Q: What does r²SCAN give for Ca3SrTa2O9 (space group P-3m1)?
A: The heat of formation is -3.15 eV atom⁻¹.

Q: What does PET-OMat-S (machine-learned potential) give for CaAuP (space group P-6m2, No. 187) (remark: without LO-TO splitting)?
A: The maximum zone-center phonon frequency (no LO-TO splitting) is 233 cm-1.

Q: What does r²SCAN give for Nb6FeSn2 (space group P-62m, No. 189)?
A: The mean atomic volume is 18.2 Å³/atom.

Task: estimate the HISS result for AgNi2IO6 (space group R3, No. 146) (biaxial ε∥ = +2%, (0001) plane) (remark: not the ground state).
Answer: magnetic moment per atom 0.40 μ_B/atom

Task: estimate the HSE result for Fe6InSb (space group P4/mmm, No. 123) (biaxial ε∥ = +2.4%, (001) plane) (remark: doubtful).
Answer: mean atomic volume 14.9 Å³/atom

Task: estimate the MACE-MPA-0 (machine-learned potential) result for Be2IrZnO6 (space group R-3, No. 148).
Answer: heat of formation -1.63 eV atom⁻¹

Task: estimate the vdW-DF2 result for Mg4ZnS5 (space group R3m).
Answer: average electron effective mass 0.24 m_e

Q: What does HSE give for α-B (space group R-3m, No. 166) (biaxial ε∥ = +1.6%, (11-20) plane)?
A: The theoretical minimum direct energy gap is 2.478 eV, the direction-averaged hole mass mh (harmonic mean) is 0.278 m_e, the elastic strain energy is 6.351 meV per atom and the half-trace of the in-plane stress tensor (compression negative) is 8.876 GPa.
Experiment gives B (amorphous) a smallest direct gap of 1.38 eV (film, from spectral dependence of imaginary permittivity, optical constants). Experiment gives unstrained B (β-rhombohedral, R-3m) a hole mass of 1.8 m_e.

Q: What does GGA-PBEsol give for Zr6Ge2N (space group P-31m, No. 162)?
A: The mean atomic volume is 19.9 Å³/atom.

Q: What does GGA-PBEsol give for Cd3HgSSe3 (space group P3m1, No. 156)?
A: The mean atomic volume is 27.6 Å³/atom.

Q: What does r²SCAN give for NbCoPtAl (space group F-43m, No. 216)?
A: The magnetic moment per atom is 0.46 μ_B/atom.

Q: What does SCAN give for SeS2 (space group P-3m1, No. 164) (remark: doubtful: it includes the strain energy of another functional's geometry)?
A: The heat of formation is 0.26 eV atom⁻¹.

Task: estimate the RPA@r²SCAN result for Sr2LiAuO4 (space group P4/mmm, No. 123).
Answer: heat of formation -2.08 eV atom⁻¹

Q: What does r²SCAN give for MoPt3 (space group P63/mmc, No. 194)?
A: The heat of formation is -0.25 eV atom⁻¹.

Q: What does vdW-DF give for Bi5As4Te (space group Immm, No. 71)?
A: The near-Fermi-level density of states (DOS, window half-width ≈ 0.2 eV) is 0.371 states/eV per atom.

Q: What does GGA-PBEsol give for Cr4ZrSe8 (space group P-3m1, No. 164) (biaxial ε∥ = +2.25%, (0001) plane)?
A: The magnetic moment per atom is 0.83 μ_B/atom.